Within r2SCAN meta-GGA, the (211) twin boundary of C11b WSi2 with an interstitial O atom (optimal segregation site, A = 0.85 nm² per solute atom) is found to have a QTAIM charge of the O solute of -1.53 e.